Task: estimate the r²SCAN+rVV10 result for the nonpolar orthorhombic Pbcn polymorph of HfO2 at an Sb cation fraction of 18.8% and a compensating O-vacancy site fraction of 4.69% (cell and ions relaxed to zero stress, single Hf26Sb6O61 SQS cell).
Answer: effective coordination number around Sb 4.4, mean bond length around Sb 2.119 angstrom, effective coordination number around Hf 5.8, mean bond length around Hf 2.083 angstrom, effective coordination number around O 2.9 and mean bond length around O 2.089 angstrom